Calculated properties

Formula; Symmetry; Method; Remark; Result
Ag3SiS4; I-42m; DFT (r2SCAN); -; "elastic constant (C11) 74.7 GPa; elastic constant (C12) 62.6 GPa; elastic constant (C13) 54.5 GPa; elastic constant (C33) 79.8 GPa; elastic constant (C44) 15.7 GPa; elastic constant (C66) 21.4 GPa"
Sr2CaO3; P-3m1; DFT (r2SCAN); -; "elastic constant (C11) 181 GPa; elastic constant (C12) 57.7 GPa; elastic constant (C13) 59.2 GPa; elastic constant (C33) 185 GPa; elastic constant (C44) 68.6 GPa; elastic constant (C14) 3.7 GPa"
SrCaAuZn; Amm2; DFT (r2SCAN); -; "elastic constant (C11) 62.3 GPa; elastic constant (C12) 30.9 GPa; elastic constant (C13) 26.5 GPa; elastic constant (C22) 49.0 GPa; elastic constant (C23) 28.1 GPa; elastic constant (C33) 46.7 GPa"
Y5IrPd4; P4/mmm; DFT (r2SCAN); -; "elastic constant (C11) 144 GPa; elastic constant (C12) 88.9 GPa; elastic constant (C13) 76.0 GPa; elastic constant (C33) 156 GPa; elastic constant (C44) 34.5 GPa; elastic constant (C66) 34.0 GPa"
CaScAu4; P4/mmm; DFT (r2SCAN); -; "elastic constant (C11) 122 GPa; elastic constant (C12) 87.4 GPa; elastic constant (C13) 75.6 GPa; elastic constant (C33) 162 GPa; elastic constant (C44) 38.4 GPa; elastic constant (C66) 64.2 GPa"
AlPS4; P-42c; r2SCAN+rVV10; -; "elastic constant (C11) 74.3 GPa; elastic constant (C12) 1.7 GPa; elastic constant (C13) 11.4 GPa; elastic constant (C33) 17.0 GPa; elastic constant (C44) 11.5 GPa; elastic constant (C66) 2.9 GPa"
Zr3VIn2C2; P3m1; DFT (r2SCAN); -; "elastic constant (C11) 249 GPa; elastic constant (C12) 63.3 GPa; elastic constant (C13) 60.9 GPa; elastic constant (C33) 233 GPa; elastic constant (C44) 82.4 GPa; elastic constant (C14) 3.2 GPa"
CoU2O6; P321; r2SCAN+U; -; "elastic constant (C11) 208 GPa; elastic constant (C12) 114 GPa; elastic constant (C13) 128 GPa; elastic constant (C33) 208 GPa; elastic constant (C44) 86.3 GPa; elastic constant (C14) -3.3 GPa"
ordered Mg0.5Zn0.5TiO3; R3; DFT (r2SCAN); -; elastic constant (C15) 1.2 GPa
Sn4S5; I4/m; r2SCAN+rVV10; -; "elastic constant (C11) 98.0 GPa; elastic constant (C12) 32.1 GPa; elastic constant (C13) 27.9 GPa; elastic constant (C33) 118 GPa; elastic constant (C44) 14.2 GPa; elastic constant (C66) 23.6 GPa"
Ni5AuZn4; P4/mmm; DFT (r2SCAN); elastically unstable; "elastic constant (C11) 164 GPa; elastic constant (C12) 181 GPa; elastic constant (C13) 174 GPa; elastic constant (C33) 180 GPa; elastic constant (C44) 114 GPa; elastic constant (C66) 115 GPa"
Y2RhIrSi4; Amm2; DFT (r2SCAN); -; "elastic constant (C11) 188 GPa; elastic constant (C12) 97.1 GPa; elastic constant (C13) 137 GPa; elastic constant (C22) 176 GPa; elastic constant (C23) 95.8 GPa; elastic constant (C33) 231 GPa"